WO2(C4H3O5)(OH)²⁻ (aq), distorted octahedral, singlet, ligand bound by 1 alcohol O and 2 carboxyl O; ligand, in any protonation state: L-malate
functional: ωB97M-V/SMD//B3LYP-D4 with no outer waters
net atomic charge of tungsten from intrinsic atomic orbitals: 2.04 e
intrinsic atomic orbital charge on the L-malate ligand: -2.02 e
average partial charge on an oxo oxygen atom from intrinsic atomic orbital analysis: -0.78 e
IAO charge on the hydroxide ligand: -0.45 e
most positive H atomic charge (IAO): 0.402 e